Calculated properties

When the (-102) twin interface in monoclinic ZrO₂ is calculated with HSE (remark: from thin grains and few k-points, so it can be tenths of an eV off), the calculated energy gap E_g is 4.77 eV, the energy of the highest occupied state relative to the bulk valence-band top is 0.29 eV and the lowest empty level referenced to the bulk CBM is -0.17 eV.
When CaF2 [Fm-3m] (fluorite-type structure, in shear on (001) along [110], other stresses relaxed) is calculated with r²SCAN (remark: on a k-mesh that may miss the band edges; past the first instability in r2SCAN), the calculated bandgap under a shear strain of 21% is 7.94 eV, the calculated bandgap under a shear strain of 24.5% is 7.90 eV, the calculated bandgap under a shear strain of 26.1% is 7.87 eV, the calculated bandgap under a shear strain of 28% is 7.84 eV and the calculated bandgap under a shear strain of 31.5% is 7.77 eV.